DFT results

Crystal; System; Functional; Remark; Fermi level with the valence band maximum set to zero [eV]; Shift of the absorption edge to higher energy [eV]; Optical effective mass of electrons m*_opt [m0]; Plasma energy Ep without background dielectric screening [eV]
iodine-doped In2O3 (Ia-3) with [I_O] = 1.9×10²¹ cm⁻³ (4.17% of that sublattice); neutral dopants on a regular lattice, r2SCAN cell of the dopant-free crystal, SOC off; TASK on r2SCAN geometries; the same calculation in HSE06 missed its lab check; 4.245; 1.610; 0.473; 2.36